cuprous selenide (space group P42₁2); DFT (r2SCAN); absorption of a small sphere in water (400 to 700 nm) 8.8 μm²/μm³; absorption of a small sphere in water (700 to 1350 nm) 4.3 μm²/μm³
AgInY (space group P6̄2m); DFT (r2SCAN); absorption of a small sphere in water (400 to 700 nm) 16 μm²/μm³; absorption of a small sphere in water (700 to 1350 nm) 4.8 μm²/μm³
As₂BiPd₄Sr (space group P4/mmm); DFT (r2SCAN); absorption of a small sphere in water (400 to 700 nm) 23 μm²/μm³; absorption of a small sphere in water (700 to 1350 nm) 8.7 μm²/μm³
ordered Ba₀.₅Ca₀.₅Si (space group Pmc2₁); DFT (r2SCAN); absorption of a small sphere in water (400 to 700 nm) 12 μm²/μm³; absorption of a small sphere in water (700 to 1350 nm) 5.3 μm²/μm³